DFT results

Task: estimate the PET-OMat-S (machine-learned potential) result for Ag2Li2KNBr2 in R-3m (remark: doubtful: the cell and its end members may not have kept one structure).
Answer: energy of mixing from KLi4NBr2 and KAg4NBr2 in the R-3m structure 33.3 meV/atom